Calculated properties

Q: What does r²SCAN+rVV10 give for Au(111) on Pt2Si(101) (ThH2 structure)?
A: The reversible work per unit area to separate the interface into two free surfaces is 2.28 J/m², the min(W_sep, 2γ_metal) is 2.28 J/m², the θ_c is 30 deg and the interface distance d_int is 2.21 angstrom.

Q: What does r²SCAN+rVV10 with HSE06 band edges give for the nickel disilicide (111)/barium zinc oxysulfide (001) interface (remark: this method failed a lab check: a barrier's change between two metals on one substrate)?
A: The electron injection barrier is 2.50 eV and the hole injection barrier is 0.87 eV.